First-principles data

- reaction Rh(EtCp)(chd)* → Rh(cyclo[C(CHCH3)CHCHCHCH])(chd)* + H* on Rh(111) precovered with 7.6 CO per nm², 1.57 nm² cell, chd: 1,3-cyclohexadiene: harmonic transition-state theory on r2SCAN+rVV10//rev-vdW-DF2 (remark: the same calculation in rev-vdW-DF2 missed its lab check on clean surfaces' barriers; the slab's lower magnetic state isn't used; may be too fast, as any rise to the separated fragments isn't counted) log10 of the forward rate constant in s⁻¹ (200 °C) 9.5, log10 of the forward rate constant in s⁻¹ (300 °C) 10.1, log10 of the forward rate constant in s⁻¹ (400 °C) 10.5
- CH3CH(CH3)NH2* → CH3CH(CH3)NH* + H* step on a η2-CuAl(001) slab with Al/Cu termination, Miller indices referred to axes b < c < a: harmonic transition-state theory on r2SCAN+rVV10//rev-vdW-DF2 (remark: the same calculation in rev-vdW-DF2 missed its lab check on barriers) log10 of the forward rate constant in s⁻¹ (200 °C) 1.7, log10 of the forward rate constant in s⁻¹ (300 °C) 3.6, log10 of the forward rate constant in s⁻¹ (400 °C) 5.1, log10 of the backward rate constant in s⁻¹ (300 °C, per site at unit coverages) 1.8, log10 of the reaction probability per collision from the gas (300 °C) -0.6
- transfer of one Cl atom from adsorbed Al(Me-amd)Cl2 to the Al/Ru-terminated RuAl(110) surface to give adsorbed Al(Me-amd)Cl, Me-amd: N,N'-dimethylacetamidinate: harmonic transition-state theory on rev-vdW-DF2 (remark: this method missed its lab check on barriers) log10 of the forward rate constant in s⁻¹ (200 °C) 11.0, log10 of the forward rate constant in s⁻¹ (300 °C) 11.2, log10 of the forward rate constant in s⁻¹ (400 °C) 11.3, log10 of the backward rate constant in s⁻¹ (300 °C, per site at unit coverages) 9.7, log10 of the reaction probability per collision from the gas (300 °C) 0.0
- reaction Ir(EtCp)(chd)* → Ir(EtCp)* + chd* on Ir(111) precovered with 7.4 O per nm², 1.61 nm² cell, chd: 1,3-cyclohexadiene: harmonic transition-state theory on optB88-vdW//rev-vdW-DF2 (remark: the same calculation in rev-vdW-DF2 missed its lab check on clean surfaces' barriers; includes a transfer of charge that depends on the cell, and is probably overstated; an adsorbed state may be short-lived; DFT didn't follow the whole path; may be too fast, as any rise to the separated fragments isn't counted) log10 of the forward rate constant in s⁻¹ (200 °C) -0.2, log10 of the forward rate constant in s⁻¹ (300 °C) 1.9, log10 of the forward rate constant in s⁻¹ (400 °C) 3.5
- surface Mo–N(CH3)2 bond scission, Mo(N(CH3)2)4* → Mo(N(CH3)2)3* + N(CH3)2*, on Mo(321) with 7.2 preadsorbed C per nm², in-plane cell area 1.67 nm²: harmonic transition-state theory on r2SCAN+rVV10//rev-vdW-DF2 (remark: the same calculation in rev-vdW-DF2 missed its lab check on clean surfaces' barriers; the surface itself rearranges; an adsorbed state may be short-lived) log10 of the forward rate constant in s⁻¹ (200 °C) 11.8, log10 of the forward rate constant in s⁻¹ (300 °C) 12.1, log10 of the forward rate constant in s⁻¹ (400 °C) 12.3
- CH3CH2CH3* → CH3CH2CH2* + H* on the Al-terminated D0₂₃ ZrAl3(110) surface: harmonic transition-state theory on optB88-vdW//rev-vdW-DF2 (remark: the same calculation in rev-vdW-DF2 missed its lab check on barriers) log10 of the forward rate constant in s⁻¹ (200 °C) -1.7, log10 of the forward rate constant in s⁻¹ (300 °C) 0.7, log10 of the forward rate constant in s⁻¹ (400 °C) 2.3, log10 of the backward rate constant in s⁻¹ (300 °C, per site at unit coverages) 2.1, log10 of the reaction probability per collision from the gas (300 °C) -11.5
- loss of one H from BH2OC(CH3)(CHC(CH3)(O))* to form BHOC(CH3)(CHC(CH3)(O))* and H* on ruthenium (10-11): harmonic transition-state theory on RPBE//rev-vdW-DF2 (remark: a lower, chelated state may have been missed; further bonds break past the saddle) log10 of the forward rate constant in s⁻¹ (200 °C) 13.0, log10 of the forward rate constant in s⁻¹ (300 °C) 13.1, log10 of the forward rate constant in s⁻¹ (400 °C) 13.1
- the reaction SiCl3N(CH3)2* → N(CH3)2* + SiCl3* on Co/Si-terminated CoSi2(110): harmonic transition-state theory on rev-vdW-DF2 (remark: this method missed its lab check on barriers; DFT didn't follow the whole path) log10 of the forward rate constant in s⁻¹ (200 °C) 6.0, log10 of the forward rate constant in s⁻¹ (300 °C) 7.1, log10 of the forward rate constant in s⁻¹ (400 °C) 7.8, log10 of the backward rate constant in s⁻¹ (300 °C, per site at unit coverages) -1.2, log10 of the reaction probability per collision from the gas (300 °C) -4.6
- the reaction SiH2* → SiH* + H* on Si/Ti-terminated Ti5Si3(0001): harmonic transition-state theory on optB88-vdW//rev-vdW-DF2 (remark: the same calculation in rev-vdW-DF2 missed its lab check on barriers; the program warned about an electronic state; the barrier may be too low, as DFT didn't follow the whole path) log10 of the forward rate constant in s⁻¹ (200 °C) 9.5, log10 of the forward rate constant in s⁻¹ (300 °C) 10.2, log10 of the forward rate constant in s⁻¹ (400 °C) 10.7, log10 of the backward rate constant in s⁻¹ (300 °C, per site at unit coverages) 2.6
- elementary step Al(C2H5)2Cl* + * → Al(C2H5)2* + Cl* on NiAl(100) with Al termination: harmonic transition-state theory on r2SCAN+rVV10//rev-vdW-DF2 (remark: the same calculation in rev-vdW-DF2 missed its lab check on barriers) log10 of the forward rate constant in s⁻¹ (200 °C) 10.9, log10 of the forward rate constant in s⁻¹ (300 °C) 11.2, log10 of the forward rate constant in s⁻¹ (400 °C) 11.4, log10 of the backward rate constant in s⁻¹ (300 °C, per site at unit coverages) 8.3, log10 of the reaction probability per collision from the gas (300 °C) 0.0
- reaction Ni(Me-amd)2* → Ni(CH3NC(CH3)NCH2)(Me-amd)* + H* on Ni/Si-terminated NiSi(111) precovered with 3.9 CH3 per nm², 1.54 nm² cell, Me-amd: N,N'-dimethylacetamidinate: harmonic transition-state theory on r2SCAN+rVV10//rev-vdW-DF2 (remark: the same calculation in rev-vdW-DF2 missed its lab check on clean surfaces' barriers; the layer rearranges into a higher form than its reference, and a lower one may exist; may be too fast, as any rise to the separated fragments isn't counted) log10 of the forward rate constant in s⁻¹ (200 °C) 4.7, log10 of the forward rate constant in s⁻¹ (300 °C) 6.0, log10 of the forward rate constant in s⁻¹ (400 °C) 7.0, log10 of the reaction probability per collision from the gas (300 °C, if the layer doesn't block it) 0.0
- MoSi2(110) surface step MoO(OH)Br2(a) → MoO2Br2(a) + H(a) (tetragonal phase, Mo/Si-terminated): harmonic transition-state theory on rev-vdW-DF2 (remark: this method missed its lab check on barriers) log10 of the forward rate constant in s⁻¹ (200 °C) 5.6, log10 of the forward rate constant in s⁻¹ (300 °C) 6.9, log10 of the forward rate constant in s⁻¹ (400 °C) 7.8, log10 of the backward rate constant in s⁻¹ (300 °C, per site at unit coverages) 6.3
- the reaction H2O* + I* → HI* + OH* on Al-terminated Ni2Al3(10-11): harmonic transition-state theory on RPBE//rev-vdW-DF2 (remark: a lower minimum lies just before the saddle) log10 of the forward rate constant in s⁻¹ (200 °C, per site at unit coverages) 4.4, log10 of the forward rate constant in s⁻¹ (300 °C, per site at unit coverages) 5.8, log10 of the forward rate constant in s⁻¹ (400 °C, per site at unit coverages) 6.8